Lu2O4 (C2/m), H_i | derived from HSE06, and from the study of a defect (r²SCAN, against HSE06's band edges) | defect formation energy of hydrogen in the +1 charge state at the hydrogen donor transition level 1.12 eV
CuO8TbW2 (P-1), H_i | derived from HSE06, and from the study of a defect (r²SCAN, against HSE06's band edges, with one trapped carrier's self-interaction removed), and from the study of a defect (r²SCAN, against HSE06's band edges) (remark: 4f levels left out) | defect formation energy of hydrogen in the +1 charge state at the hydrogen donor transition level 1.47 eV
AlInO3 (P63/mmc), H_i | derived from HSE06, and from the study of a defect (r²SCAN, against HSE06's band edges) | defect formation energy of hydrogen in the +1 charge state at the hydrogen donor transition level 2.33 eV
Rb2LiPO4 (Cmc21), interstitial H | derived from HSE06, and from the study of a defect (r²SCAN, against HSE06's band edges) | defect formation energy of hydrogen in the +1 charge state at the hydrogen donor transition level 2.88 eV
InO6Y3 (R-3), H_i | derived from HSE06, and from the study of a defect (r²SCAN, against HSE06's band edges) | defect formation energy of hydrogen in the +1 charge state at the hydrogen donor transition level 1.87 eV
Cs2LiO4V (Cmc21), H_i | derived from HSE06, and from the study of a defect (r²SCAN, against HSE06's band edges) | defect formation energy of hydrogen in the +1 charge state at the hydrogen donor transition level 2.11 eV